Computed values

When tetragonal Zr-Co-Ag compound Zr₄CoAg [P4/mmm] is calculated with WC, the electronic density of states near the Fermi level (within about 0.2 eV) is 0.672 states/eV per atom, the spin polarization near the Fermi level is -3.06 % and the highest spin moment of any atom is 0.844 Bohr magnetons.
We ran DFT (PBEsol) on Au2ZnGeTe4 [I-42m] and found that its electronic density of states near the Fermi level (within about 0.2 eV) is 0.225 states/eV per atom, its Hill-averaged shear modulus G_H is 16.02 GPa, its E_Hill is 43.74 GPa, its C11 is 67.48 GPa, its C12 is 45.66 GPa and its C13 is 48.53 GPa.
When monoclinic Mo-Al compound MoAl₂ [P2/m] is calculated with WC, the electronic density of states near the Fermi level (within about 0.2 eV) is 0.693 states/eV per atom.
We ran WC on TiIrCuGa [F-43m] and found that its electronic density of states near the Fermi level (within about 0.2 eV) is 0.823 states/eV per atom and its average electron speed at the Fermi level is 2.865 10⁵ m/s.
We ran DFT-LDA on La4Mg3Ga [R-3m] and found that its electronic density of states near the Fermi level (within about 0.2 eV) is 1.089 states/eV per atom.
When tetragonal InBSb₂ [P4̄m2] (+1.6% uniaxial strain along [001]) is calculated with DFT (PBEsol), the electronic density of states near the Fermi level (within about 0.2 eV) is 0.154 states/eV per atom, the average electron speed at the Fermi level is 4.628 10⁵ m/s, the polarization-averaged intraband plasma energy is 1.764 eV, the unscreened plasma energy in the basal plane is 1.791 eV, the ω_p ∥ c is 1.708 eV and the (ρλ)_avg over directions is 81.29 10⁻¹⁶ Ω m².
We ran rev-vdW-DF2 on cubic Rh-Sn compound RhSn₂ [Fm3̄m] (+2% biaxial strain in the (001) plane, other dimensions held) and found that its electronic density of states near the Fermi level (within about 0.2 eV) is 0.468 states/eV per atom, its average electron speed at the Fermi level is 7.244 10⁵ m/s, its total energy per atom referenced to zero strain is 10.94 meV per atom and its average in-plane normal stress (+ tensile, − compressive) is 3.628 GPa.
When tetragonal Y-Al compound Y₂Al [I4/mcm] (on the lattice of Y2Ga) is calculated with DFT (PBEsol), the electronic density of states near the Fermi level (within about 0.2 eV) is 1.498 states/eV per atom, the polarization-averaged intraband plasma energy is 2.876 eV, the unscreened plasma energy in the basal plane is 2.522 eV, the ω_p ∥ c is 3.476 eV, the (ρλ)_avg over directions is 13.94 10⁻¹⁶ Ω m² and the ρλ figure of merit for basal-plane transport is 15.03 10⁻¹⁶ Ω m².
When NbCoNiSi2 [I-4m2] is calculated with DFT-LDA, the electronic density of states near the Fermi level (within about 0.2 eV) is 0.791 states/eV per atom and the highest spin moment of any atom is 0.000 Bohr magnetons.
We ran HSE06 hybrid DFT on monoclinic Ti-Al compound TiAl₂ [P2₁/m] (on the lattice of NiAl2) and found that its electronic density of states near the Fermi level (within about 0.2 eV) is 0.551 states/eV per atom.
When tetragonal Zr-Nb-Mo compound ZrNb₂Mo [P4/mmm] is calculated with DFT (PBEsol), the electronic density of states near the Fermi level (within about 0.2 eV) is 1.184 states/eV per atom, the average electron speed at the Fermi level is 4.354 10⁵ m/s, the Hill-averaged shear modulus G_H is 51.22 GPa, the E_Hill is 139.0 GPa, the C11 is 285.9 GPa and the C12 is 113.8 GPa.
We ran MN15-L on tetragonal niobium telluride Nb₃Te₂ [I4/mmm] (-1% biaxial strain in the (001) plane) and found that its electronic density of states near the Fermi level (within about 0.2 eV) is 0.443 states/eV per atom.